Ga₂S₂Te [I4₁md, no. 109], Sn dopant on a Ga site (Sn_Ga), sublattice concentration 1/12; SevenNet-l3i5 (machine-learned potential); substitution energy: 0.89 eV
GST-225 [Cm, no. 8], Bi dopant on a Ge site (Bi_Ge) (site 2 of 2), sublattice concentration 1/8; rev-vdW-DF2 (remark: doubtful: it includes the strain energy of another functional's geometry); substitution energy: -0.15 eV